## FeAsO3 (space group C2/m, no. 12), element: Li
r²SCAN+U results
computed E_g after Li filling: 2.84 eV